Simulation summary

We ran r2SCAN+rVV10 on the reaction Hf* + 4 F* + C2H6(g) → Hf vacancy + HfF3(C2H5)(g) + HF(g) at a top Hf atom (originally bonded to 5 F and 1 O) on amorphous HfO2 with 6.7×10¹⁴ F atoms/cm² (lateral cell area of 1.19 nm²) (remark: this method missed its lab check on which materials etch; one patch of a glass that a learned potential made; the surface is metastable, as it has a lower form) and found that its overall reaction energy, normalized per atom removed is 6.66 eV.
When tricarbonyl(2,3-dimethylbutadiene)ruthenium adsorbed on amorphous WO3 with an OH density of 4.1 nm⁻², as a model of native W oxide (lateral cell area: 1.46 nm²) is calculated with optB88-vdW//r2SCAN+rVV10 (remark: not checked against measurements; one patch of a glass that a learned potential made), the energy change on adsorption of the intact molecule (negative if bound) is -1.00 eV.